## PbSn₂ZnSe₂S₂ (Cm)
r²SCAN+rVV10+SOC results
energy of mixing from PbSn2ZnS4 and PbSn2ZnSe4 in the Cm structure: 6.679 meV/atom